Calculated properties

ZrSnSSe₃ [#6] by LDA => mean electron mass 0.77 electron masses
Ba2ZnIn, (110) film, about 14 Å thick by HSE03 => work function 2.63 eV